orthorhombic Ti₂NiPd [Pmm2] by r2SCAN meta-GGA → volume per atom 14.5 Å³ per atom
rhombohedral NaTi₂VN₄ [R3̄m] by DFT (PBEsol) → B0 193 GPa
MgNb2Si [Fmm2] by r2SCAN meta-GGA → net magnetic moment μ 0.00 μB per atom
monoclinic InB [P2₁] by r2SCAN meta-GGA → net magnetic moment μ 0.00 μB per atom